Simulation summary

When NaLiFe2F6 in Pc is calculated with DFT-HSE06, the calculated Eg^dir is 3.67 eV.

When CaRh2O4 in Pnma, orthorhombic is calculated with DFT-HSE06, the formation energy per atom is -1.61 eV/atom.

We ran DFT-r2SCAN on Mn2Co in I4/mmm and found that its maximum magnetic moment on an individual atom is 3.40 μ_B, its net magnetization is 0.00 T, its absolute DOS spin polarization at EF is 0.0 % and its energy by which FM order is favored over the best competing order is -183 meV per magnetic atom.

We ran DFT-r2SCAN on Li2AlO2F in P-3m1, trigonal and found that its D_calc is 3.20 g/cm^3, its energy above the convex hull of competing phases is 0 meV/atom and its E_coh is 5.25 eV/atom.

When (C2N2SCl2)(Cl2) in P21/m is calculated with r2SCAN+D4, the net magnetic moment μ is 0.00 μ_B/atom.

We ran DFT-r2SCAN on La5Cr3Tc3O18 in P3, trigonal and found that its maximum magnetic moment on an individual atom is 2.33 μ_B and its net magnetization is 0.00 T.

We ran DFT-PBE on Sc3Ni3As2P in P-62m and found that its formation energy per atom is -1.04 eV/atom.

When VMn2B3 in C2/c is calculated with DFT-r2SCAN, the average volume per atom is 8.7 Å3/atom.

We ran G0W0 with the Bethe-Salpeter equation (from r2SCAN) on Cs2HBr in P4/mmm, tetragonal and found that its energy of the lowest-lying direct excitonic state at the G₀W₀+BSE level is 5.03 eV and its calculated exciton binding energy included in the optical gap is 0.77 eV.

When AlV2S4 in I41md, tetragonal is calculated with DFT-r2SCAN, the maximum magnetic moment on an individual atom is 1.97 μ_B, the net magnetization is 0.00 T and the energy by which FM order is favored over the best competing order is -47 meV per magnetic atom.

We ran r2SCAN+U on CaMnO2 in C2/c, monoclinic and found that its D_calc is 4.28 g/cm^3 and its energy above the convex hull of competing phases is 22 meV/atom.

We ran DFT-PBE on TaNb3 in Fm-3m and found that its D_calc is 10.50 g/cm^3, its energy above the convex hull of competing phases is 1 meV/atom, its E_coh is 7.27 eV/atom and its electronic density of states at the Fermi level N(EF) is 1.47 per eV per atom.